{"formula": "Li9BiSb2", "sg": "Immm", "case": "(001) facet, 6.9-Å-thick slab", "xc": "DFT (LDA)", "electron affinity [eV]": 3.70}